r2SCAN meta-GGA gives an In atom (bonded to 6 O; 3.49 Å from the defect) at interstitial H (charge -1; as H on metal; nearest metals In at 1.8 Å, Zn at 2.7 Å, In at 2.9 Å, In at 3.3 Å and Ga at 3.3 Å) in amorphous 10:1:1 indium-gallium-zinc oxide (remark: not checked against measurements; a learned potential made the glass; the structure isn't a minimum in HSE06; usually not the lowest form at this charge; without the cell's charged background, about 0.2 eV higher per unit of positive charge; with the core hole its sign may differ) a ΔEB(In 1s, initial state) with respect to the pristine-film In average of 0.22 eV and an initial-state In 1s core-level binding energy shift relative to the same atom in the defect-free structure of 0.01 eV.
HISS predicts that a Fe interstitial in Ga1 N1 (spin magnetic moments of 4 and 3 μB in charge states +2 and +1, respectively) (remark: such barriers missed their lab check, and real ones can be far lower) has a classical e⁻ capture barrier (CCD curve crossing, q_initial = +2) of 0.52 eV, a Marcus barrier for electron capture in charge state +2 of 0.50 eV and a nonradiative hole capture barrier in the Marcus approximation, charge state +1 before capture of 0.71 eV.
optB86b-vdW predicts that a bilayer of PtSSe (S-Pt-Se from the bottom) in AbC AbC stacking (sites lettered from the bottom, anions in capitals) (remark: not checked against measurements) has a calculated bandgap of 0.5 eV.
r2SCAN meta-GGA gives a vacant O site neighboring a substitutional In impurity at the Zn site in O1 Zn1 (spin magnetic moments of 1 and 0 μB in charge states +2 and +1, respectively) (remark: one charge is never the lowest (negative U); the pair isn't bound at some charges; one charge would lose its carrier to a band) a generalised configuration coordinate offset ΔQ between the +2 and +1 charge states of 4.55 amu^½ Å and a largest single-atom relaxation between charge states +2 and +1 of 0.29 Å.
r2SCAN meta-GGA predicts that a vacant O site neighboring a substitutional F impurity at the O site in alpha-Al2O3 (total magnetic moment 0 μB for q = +3 and 1 μB for q = +2, metastable configuration at q = +2) (remark: the pair isn't bound at some charges) has a generalised configuration coordinate offset ΔQ between the +3 and +2 charge states of 2.09 amu^½ Å and a largest single-atom relaxation between charge states +3 and +2 of 0.23 Å.
r2SCAN meta-GGA predicts that a Si vacancy near the interface of SiO2 on 4H-SiC(1-100) (5.5 Å into the 4H-SiC from interface 1, at a site bonded to 4 C, Fermi level at the VBM of 4H-SiC, against Si) (remark: one site in one model; not checked against measurements) has a formation energy of the -1 charge state of 8.57 eV, a formation energy of the -2 charge state of 10.68 eV, a formation energy of the -3 charge state of 13.24 eV and a formation energy of the -4 charge state of 16.23 eV.
HSE06 hybrid DFT gives S on O's site in alpha-quartz GeO2 (space group P3121) (charge +1, spin 1/2, about C1 symmetry, nucleus: O with 2 Ge at 1.74 to 1.75 Å, 2.94 Å from the atom with the most spin) (remark: a lower, rearranged state exists) a ¹⁷O principal hyperfine coupling constant (smallest in magnitude) of 2.22 MHz, a principal component of A(¹⁷O) with the second-largest magnitude of 2.36 MHz, a ¹⁷O HFC principal value Aii (greatest in magnitude) of -9.75 MHz and a core-polarization contribution to the ¹⁷O isotropic hyperfine coupling constant of 3.14 MHz.
CCSD(T)//ωB97X-D3(BJ) gives the gas-phase dissociative ionization e⁻ + ZrH(vinyl)3 → ZrH(vinyl)2⁺ + C2H3 + 2 e⁻ (remark: not checked against measurements) a thermochemical threshold Eth(0 K) of 9.73 eV.
r2SCAN meta-GGA predicts that an In atom (bonded to 6 O; 3.71 Å from the defect) at interstitial H (charge -1; as H on metal; nearest metals In at 1.8 Å, In at 2.0 Å, Zn at 2.5 Å, Zn at 2.7 Å and In at 2.9 Å) in amorphous In-Ga-Zn oxide (In:Ga:Zn = 5:1:3) (remark: such values missed their lab check, which had only other elements; a learned potential made the glass; usually not the lowest form at this charge; the sign means little, as η is near 1) has an indium-115 quadrupolar coupling C_Q of -181 MHz and a ηQ of 0.96.
PBEsol ΔSCF on r2SCAN geometries predicts that a H interstitial neighboring a P-on-In antisite defect in In1 P1 (charge +1, atom: P with 1 H at 1.43 Å, 3 In at 2.56 Å and 1 P at 3.25 Å, 1.4 Å from the defect) (remark: such values missed their lab check, which had only other elements; one k-point can split like atoms by about 0.3 eV) has a P 2p core-level shift (CLS) referenced to the ideal bulk crystal of 0.41 eV.
rev-vdW-DF2//r2SCAN+rVV10 predicts that the removal of one surface atom as NO(g) on initially bare (100) surface of ZrN after N→O exchange of 9.5 per nm² (0.84 nm² surface cell) (remark: not checked against measurements; an upper bound) has a ΔE_rem (minimum over sites found, any ligands supplied by the surface) of 9.81 eV.
B3LYP-D4/C-PCM with no outer waters predicts that aqueous [Zr(C5H8NO2)(OH)3(H2O)] (distorted octahedral, singlet, ligand bound by 1 amine N and 1 carboxyl O; ligand, in any protonation state: L-prolinate) has a highest ν_harm of 3849 cm⁻¹.
LAK on r2SCAN geometries predicts that an H that isn't a hydroxyl's at an O vacancy holding one H (charge 0; with one electron trapped on metals) in amorphous Ga-Zn oxide (Ga:Zn = 2:1) (remark: not checked against measurements; a learned potential made the glass; such forms are almost never the stable ones; some sites may ionize in a larger cell; some sites aren't minima in HSE06) has an average isotropic ¹H hyperfine coupling constant over 26 sites of 54 MHz, a lowest ¹H A_iso among 26 sites of 1.0 MHz, an isotropic part of the ¹H hyperfine tensor (highest value among 26 sites) of 159 MHz, a standard deviation (1σ) of the ¹H isotropic hyperfine coupling constant over 26 sites of 50 MHz, a mean isotropic hyperfine coupling constant of ¹H over the 3 sites bonded to 1 Ga of 33 MHz and a mean isotropic hyperfine coupling constant of ¹H over the 9 sites bonded to 2 Ga of 65 MHz.
HISS predicts that chlorine interstitial (Cl_i) in a-InGaZnO4 quenched at a rate of 270 K/ps (averaged over sites) (remark: a learned potential made the glass; not checked against measurements; a lower hop is often missed; one hop doesn't show how mobile it is) has a minimum hopping barrier Eb of Cl in charge state -1 of 1.06 eV.
r2SCAN on r2SCAN+rVV10 geometries gives a Si atom (in Br3Si; bonded to 3 Br, and to O of the surface) of reacted SiBr4 (split into Br3Si (on O) and Br (on Hf)) on amorphous HfO2 surface with OH at an areal density of 6.7 nm⁻² (adsorbed at an areal density of 0.84/nm²) (remark: one small patch, and a learned potential made the glass; other products may be lower) a Bader charge on Si in the ground state of 2.79 e, a Bader charge of Si with the core hole (hole charge included) of 1.97 e and a number of electrons gained by the adsorbate on core-hole formation from Bader analysis, which overestimates the charge transfer of 0.29.
r2SCAN+rVV10 predicts that a parallel bilayer of CdCl2 in AbC AbC stacking (sites lettered from the bottom, anions in capitals) (remark: not checked against measurements) has an E_VBM(Γ) − E_vac (top side) of -8.325 eV, a layer-projected weight of the valence band maximum (VBM) on layer 1 from the bottom of 50 %, a layer-projected weight of the valence band maximum (VBM) on layer 2 from the bottom of 50 %, a conduction band minimum at Γ relative to the top vacuum level of -3.880 eV, a CBM weight on layer 1 from the bottom of 50 % and a CBM weight on layer 2 from the bottom of 50 %.
HSE06 hybrid DFT predicts that a substitutional Rh impurity at the Ba site in rhombohedral BaTiO3 (space group R3m) (chemical potentials referenced to the elemental phases) (remark: a hybrid suits this metal reservoir poorly; not checked against measurements) has a ΔHf (EF = E_VBM + Eg/2) of 6.79 eV, a q minimizing the formation energy E_f(q) at EF = Eg/2 above the VBM of 1 e, a formation energy E_f of the defect with charge +3 for a Fermi level at the top of the valence band of 3.33 eV, a formation energy E_f of the defect with charge +2 for a Fermi level at the top of the valence band of 3.79 eV, a formation energy E_f of the defect with charge +1 for a Fermi level at the top of the valence band of 4.71 eV and a formation energy E_f of the defect with charge 0 for a Fermi level at the top of the valence band of 7.09 eV.
HSE06 hybrid DFT predicts that a vacant O site neighboring a substitutional Sc impurity at the Hf site in Hf1 O4 Zr1 (space group Pc) (O site, 2 Hf + 2 Zr neighbours at a mean 2.19 Å, net moment 1 μB at charge -2 and 0 μB at charge -3, metastable form at charge -3) (remark: the pair isn't bound at some charges; the host also self-traps holes; such values missed their lab check) has a FWHM at 0 K of the luminescence from hole capture by a centre of charge -3 of 0.47 eV.
PBEsol ΔSCF on HSE06 geometries predicts that a Si atom (bonded to 4 O at 1.58 to 1.77 Å; 3.1 Å from the defect's centre; 5.5 Å into the amorphous SiO2 from the interface) at an O vacancy with added H (charge +3; 4.6 Å into the amorphous SiO2 from the interface) in a stack of model 2 of the amorphous SiO2/amorphous InGaZnO4 heterostructure (remark: atoms' shifts narrowly missed their lab check; one small model of the interface; includes a wider rearrangement of the stack; atoms move off their sites; the passivant doesn't stay bonded at the defect; a final state kept from drawing electrons into an empty level; the frozen core made Si's shifts 12% too large in test molecules) has a silicon 2p binding energy minus its average over the interior of the amorphous SiO2 lacking the defect of 2.57 eV, an initial-state contribution to the Si 2p core-level shift relative to the mean line position inside defect-free amorphous SiO2 of 2.74 eV and a final-state relaxation component of the silicon 2p photoemission shift from the average line inside the amorphous SiO2 before the defect is introduced of -0.17 eV.
r2SCAN ΔSCF predicts that an In atom (with a share of the trapped electrons; neighbours O at 2.12, 2.13, 2.14 and 2.24 Å; nearest metal Zn at 2.66 Å; 3.12 Å from the defect) at interstitial H (charge -1; as a hydroxyl; nearest metals In at 2.5 Å, In at 2.7 Å, In at 2.8 Å, In at 2.8 Å and In at 3.1 Å) in amorphous In-Zn-O with In:Zn = 1:1 (remark: not checked against measurements; a learned potential made the glass; it may ionize in a larger cell; metals trap two of the electrons, and in HSE06 such forms are almost never as stable as charge +1; without the cell's charged background, about 0.2 eV higher per unit of positive charge) has an In 3d chemical shift in binding energy, referenced to the average of all In sites in the defect-free film of -0.74 eV.
r2SCAN meta-GGA gives a Ga atom (bonded to 4 O; 3.16 Å from the defect) at an O vacancy (charge 0; the missing O was bonded to 2 In and 2 Ga; nearest metals Ga at 1.0 Å, Ga at 2.2 Å, In at 2.2 Å, In at 2.8 Å and Ga at 3.2 Å) in amorphous In-Ga-O with In:Ga = 1:5 (remark: not checked against measurements; a learned potential made the glass; with the core hole its sign may differ) a ΔEB(Ga 1s, initial state) with respect to the pristine-film Ga average of 0.09 eV and an initial-state Ga 1s core-level binding energy shift relative to the same atom in the defect-free structure of 0.02 eV.
LAK on r2SCAN geometries predicts that a Zn atom (bonded to 4 O; to 3 O without the defect; 2.38 Å from the defect) at interstitial H (charge -1; as a hydroxyl; nearest metals Zn at 2.4 Å, Zn at 2.5 Å, In at 2.6 Å, Ga at 2.9 Å and Ga at 3.3 Å) in amorphous 2:3:1 indium-gallium-zinc oxide (remark: such values missed their lab check; a learned potential made the glass; metals trap two of the electrons, and in HSE06 such forms are almost never as stable as charge +1; includes a lasting rearrangement of the glass) has an electric quadrupole interaction constant C_Q(⁶⁷Zn) of 29.0 MHz.
r2SCAN meta-GGA gives In at the Cu(111)/C-terminated 3C-SiC(-1-1-1) coincidence interface (one solute per 0.72 nm² of interface, lattice-matched at 13:9 surface cells with a 13.9° twist, mismatch strain of -1.4% and -1.4% taken up by SiC) (remark: not checked against measurements; an idealized interface, with no sites tried inside the SiC; includes a transfer of charge that parted faces wouldn't have) an E_seg,FS (solute, bulk Cu substitutional site to SiC fracture surface, negative if bound) of -1.62 eV.
r2SCAN-D4//ωB97X-D3(BJ) predicts that Ru(cymene)(chd) + CH3 → Ru(cyclo[C(C(CH3)2)CHCHC(CH3)CHCH])(chd) + CH4 (gas-phase abstraction) (chd: 1,3-cyclohexadiene, cymene: p-cymene) (remark: the same calculation in ωB97M-V missed its lab check on activation energies) has an enthalpy of activation at 298 K (doublet pathway, from separated reactants) of 13.4 kJ/mol.
r2SCAN+rVV10 gives an orthorhombic (Pca2_1) Hf0.5Zr0.5O2(001) ferroelectric capacitor with W(110) electrodes at zero bias (8 cation planes thick, ordered alloy, bcc W strained to fit the film, abrupt single-domain model, polarization counted from cubic fluorite, with 1 O added for each outermost cation at its top interface, polarized away from the top interface) (remark: not checked against measurements) an out-of-plane electric field in the film (negative when opposite to the polarization) of 0.0 MV/cm.
CCSD(T)//ωB97X-D3(BJ) gives the gas-phase proton-transfer reaction MoBr4 + CH3OH → Mo(CH3O)Br3 + HBr (remark: the same calculation in ωB97M-V missed its lab check on transition metals' reaction enthalpies) a ΔrH(298 K) of 19.8 kJ/mol.
r2SCAN ΔSCF on r2SCAN+rVV10 geometries predicts that an N atom (in C4H10N; bonded to H and C, and to Ti of the surface) of the adsorbed product of the step SiH2(NHtBu)2 → SiH2(NHtBu)* + NHtBu* on bare TiN(100) surface (adsorbed at an areal density of 0.86/nm²) (remark: not checked against measurements; the program warned about the relaxation's electronic state; the product may have lower forms; the hole is probably overscreened in this small cell) has a core-level N 1s binding-energy shift (relative to N bonded to H, C and Si in gaseous SiH2(NHtBu)2, after adding the adsorbate-free surface's work function) of -3.15 eV and a final-state (screening) part of the N 1s shift (relative to N bonded to H, C and Si in gaseous SiH2(NHtBu)2, after adding the adsorbate-free surface's work function) of -2.56 eV.
rev-vdW-DF2 predicts that the band of the umbrella of CH3 bonded to three Mo (one mode per cell) at the reacting site after the step AlMe3 → AlMe2* + Me* on pristine Mo(110) slab (cell area 1.1 nm²) (remark: not checked against measurements; the product may have lower forms) has an out-of-plane IR intensity per cell of 10 km/mol.
PBEsol on HSE06 geometries predicts that a substitutional Ca impurity at the Al site neighboring a substitutional Ca impurity at the Al site in Al1 N1 (charge +1, spin 3/2, about C1 symmetry, nucleus: Al with 4 N at 1.86 to 1.89 Å, 1.86 Å from the atom with the most spin) (remark: the ground state is unsure; the isotropic part lacks core polarization) has a ²⁷Al Fermi contact coupling A_iso of -7.28 MHz and a ²⁷Al anisotropic hyperfine constant b (A∥ = a + 2b) of 0.24 MHz.
r2SCAN meta-GGA gives Mo diffusing interstitially in B2 Hf1 (space group P6/mmm) (remark: not checked against measurements; a lower path may be missing) a migration barrier within the (001) plane of 2.07 eV, an upper bound on the 3D migration barrier of 2.22 eV and a migration barrier for purely interstitial diffusion, without occupying a host lattice site of 0.95 eV.
r2SCAN-D4/SMD//B3LYP-D4 predicts that the wet-etch step in which aqueous H3O⁺ cleaves the Si-Si bond of the Si cluster model Si(SiH3)3-SiH3 by acid hydrolysis (3 additional explicit water molecules, 1 M etchant, dissociative pathway) (remark: this method missed its lab check; probably too high, as the hydronium must stay beside the bond) has a ΔG(separated reactants → reactant complex) at 25 °C of 36.8 kJ/mol, a Gibbs energy of the first transition state relative to the separated reactants (Si-Si breaks and 2 H transfers, 25 °C) of 202.2 kJ/mol, a G_INT − ΣG(isolated reactants) at 25 °C for the bond-broken intermediate with the vacated site unoccupied of 180.7 kJ/mol, a G_rel of the second TS (H transfer and Si–O bond formation, 25 °C, zero at the isolated reactants) of 190.6 kJ/mol and a ΔG of the product complex vs. separated reactants (25 °C) of 14.3 kJ/mol.
r2SCAN-D4//ωB97X-D3(BJ) gives the gas-phase protolysis Pt(CH3)2(NH2)Cp + NH3 → Pt(CH3)(NH2)2Cp + CH4 (remark: the same calculation in ωB97M-V missed its lab check on activation energies) a 298 K activation enthalpy for the singlet channel measured from the separated-reactant asymptote of 145.2 kJ/mol.